Calculated properties

crystal & system & functional & remark & result \\
\hline
AlMe3 on the 2×1-reconstructed Si(100) surface, F-terminated with one F on each dimer atom & adsorbed without dissociation, 0.85/nm² & CCSD(T)-corrected RPA+rSE//r2SCAN+rVV10 & not checked against measurements; counts from the monomer, though the vapour can be largely dimers; at best metastable, as a reacted form is lower in r2SCAN+rVV10 & adsorption energy (negative if bound) -0.58 eV \\
pristine Ru(0001) & C atom (in C13H17HfO; bonded to 3 C and Hf; one of 2 alike) of reacted Hf(MeCp)2Me(OMe) (split into C13H17HfO (on Ru) and CH3 (on Ru)), 0.63 nm⁻² coverage & PBEsol ΔSCF on r2SCAN+rVV10 geometries & its lab check passed, but had no case like this; other products may be lower & C 1s core-level binding energy relative to EF (calibrated against one experimental peak) 284.78 eV \\